{"compound": "yttrium indium oxide (Y2In4O9)", "space_group": "P-3c1, no. 165", "method": "r²SCAN", "energy relative to competing phases [meV/atom]": 44}